DFT results

## rhombohedral Al2AgLi2 [R-3m]
r²SCAN results
absorption cross section per unit volume of a small sphere in water from 400 to 700 nm: 13 μm²/μm³
absorption cross section per unit volume of a small sphere in water from 700 to 1350 nm: 8.1 μm²/μm³

## monoclinic AcSbF8 [P21/m]
r²SCAN results
formation energy: -3.29 eV atom⁻¹

## orthorhombic MgCa4Si2N6 [Fddd]
r²SCAN results
inverse volume compressibility: 106 GPa

## monoclinic Mg2Sr2Sb3 [C2/m]
r²SCAN+rVV10 results
avg. Bader vol. (Sr): 21.0 Å3
avg. Bader vol. (Mg): 7.8 Å3
avg. Bader vol. (Sb): 53.4 Å3

## rhombohedral Co9Sc2Ca [R-3m]
r²SCAN results
avg. Bader vol. (Ca): 12.0 Å3
avg. Bader vol. (Sc): 10.8 Å3
avg. Bader vol. (Co): 14.6 Å3

## rhombohedral Tl2H2Te [R-3m]
r²SCAN+rVV10 results
main component V_zz of the EFG tensor at Te: -10.9 ×10²¹ V/m²
Te-site field-gradient asymmetry parameter: 0.00

## CsCu4S3 [P4/mmm]
r²SCAN results
magnitude of e²qQ/h at the Cu site: 23.5 MHz
maximum copper nuclear quadrupole resonance (NQR) frequency: 12.1 MHz

## cubic MnCr2Ti [F-43m]
r²SCAN results
volume dependence of the magnetic moment, ∂ln m/∂ln V: 2.42
inverse volume compressibility: 97.1 GPa

## C5H8NO3PS [P21/c]
r²SCAN+rVV10 shifted to the HSE06 gap results
index of refraction at 5° to the a-axis for a wavelength of 589 nm: 1.65
refractive index at 589 nm for light polarized along b: 1.82
index of refraction at 589 nm almost perpendicular to the ab-plane: 1.88

## cubic RuCrVGe [F-43m]
r²SCAN results
partial DOS of V 3d states at E_F per eV and V atom: 0.41
partial DOS of Cr 3d states at E_F per eV and Cr atom: 0.74
partial DOS of Ru 4d states at E_F per eV and Ru atom: 0.43
partial DOS of Ge 4s states at E_F per eV and Ge atom: 0.003
partial DOS of Ge 4p states at E_F per eV and Ge atom: 0.033

## monoclinic CdRbAsO4 [P21/m]
r²SCAN + SOC results
electronic band gap at the r2SCAN+SOC level: 3.24 eV

## monoclinic Ir2Rh6Nb [C2/m]
r²SCAN results
main component V_zz of the EFG tensor at Nb: 2.19 ×10²¹ V/m²
Nb-site field-gradient asymmetry parameter: 0.38
magnitude of e²qQ/h at the Nb site: 16.9 MHz
maximum niobium nuclear quadrupole resonance (NQR) frequency: 2.79 MHz